Computed values

Task: estimate the DFT-r2SCAN result for the (1 1 0) YAu4 surface (No. 12) (t_film = 10.6 Å).
Answer: surface energy 1.24 J/m²

Q: What does DFT-r2SCAN give for substitutional Bi on the S site (Bi_S) in Rb3KS2 (No. 115) (1 of 8 replaced) (remark: doubtful)?
A: The largest spin moment on one atom is 0.603 μB.

Task: estimate the TM result for Ag substituting for Zn (site 3 of 3) in Y2Au3Zn4Al (P-4m2) (1 in 16) (remark: doubtful: it includes the strain energy of another functional's geometry).
Answer: substitution energy 0.61 eV

Task: estimate the RPA@r²SCAN result for FeCo3N4 (No. 215).
Answer: formation energy 0.27 eV per atom

Task: estimate the BEEF-vdW result for substitutional Mo on the vanadium site (Mo_V) in A15 V3Sn (doped with 4.17% molybdenum).
Answer: density of states within about 0.4 eV of the Fermi level 1.369 states/eV per atom

Q: What does DFT-PBEsol give for the (110) surface of MnCo3B2 (Fmm2) (7.2 Å film)?
A: The work function is 4.65 eV.

Task: estimate the MACE-MPA-0 (machine-learned potential) result for a neutral missing Br atom (Va_Br) (next to 1 Cd and 2 V) in a sheet of V2CdBr6 (supercell size: 27 atoms, reference: pure elements) (remark: not the ground state).
Answer: formation energy 2.65 eV

Q: What does r²SCAN+rVV10 give for a neutral La-on-Ni antisite (La_Ni) (6-fold site) in LaZrNi8B2 (No. 191) (supercell size: 36 atoms, reference: pure elements)?
A: The formation energy is 1.41 eV.